Calculated properties

With ωB97X-D3(BJ), we obtain for the ligand-exchange pathway from PtF₆ + AlH₃ to PtHF₅ + AlH₂F in the gas phase (remark: a species has a lower, rearranged form) a new Pt–H bond length in the first product of 1.54 Å, a Mayer bond order of the first product's new platinum–hydrogen bond of 0.87 and a Hirshfeld atomic charge of platinum in product 1 of 0.90 e.